First-principles data

According to r2SCAN, MgInGaO4 in R3m has an incompressibility of 169 GPa. At the PBE level, tetragonal Os2LaSi2 in I4/mmm shows an incompressibility of 135 GPa. At the r2SCAN level, shandite-type In2Rh3S2 shows an incompressibility of 112 GPa. At the r2SCAN level, tetragonal EuCa2SiO5 in P4mm shows an incompressibility of 147 GPa. In the lab, YSe (Fm-3m) shows a bulk modulus of 82 GPa. At the PBE level, rock-salt YSe shows an incompressibility of 79 GPa. According to r2SCAN, orthorhombic NiW2B2 in Immm has an incompressibility of 347 GPa. According to r2SCAN, tetragonal Co2YGe2 in I4/mmm has an incompressibility of 140 GPa. At the r2SCAN+rVV10 level, monoclinic NaOH in P21/c shows an incompressibility of 42 GPa. According to r2SCAN, hexagonal Al2Ga2YGd in P-6m2 has an incompressibility of 74 GPa. At the r2SCAN+rVV10 level, monoclinic Tb6Ba10O15I8 in P2/m shows an incompressibility of 26 GPa. At the r2SCAN level, YNi2Si2 in I4/mmm shows an incompressibility of 146 GPa. According to r2SCAN+rVV10, tetragonal In2Se2S in I41/amd has an incompressibility of 50 GPa. At the PBE level, trigonal Na5KO3 in P3m1 shows an incompressibility of 30 GPa. According to r2SCAN, trigonal Gd4NH4 in P-3m1 has an incompressibility of 76 GPa. At the r2SCAN level, trigonal Cu2YLaSe4 in P3m1 shows an incompressibility of 63 GPa. According to r2SCAN, monoclinic Pt5Ir2Ni7Ta6 in C2/m has an incompressibility of 261 GPa. According to r2SCAN+rVV10, monoclinic B12O17Cl2 in C2 has an incompressibility of 43 GPa. According to r2SCAN, RbNaMoO4 in P21 has an incompressibility of 26 GPa. At the r2SCAN level, L12 HfPt3 in Pm-3m shows an incompressibility of 252 GPa. According to r2SCAN, rhombohedral Ti3Li4Cl8 in R3m (spin-unpolarized) has an incompressibility of 41 GPa. At the r2SCAN level, CaCu2 in P6/mmm shows an incompressibility of 59 GPa. At the r2SCAN level, hexagonal NiLa4Sb2As2 in P63/mmc shows an incompressibility of 71 GPa. At the r2SCAN level, cubic TcTa in Pm-3m shows an incompressibility of 274 GPa. At the r2SCAN level, hexagonal PbPt2Gd in P63/mmc shows an incompressibility of 120 GPa.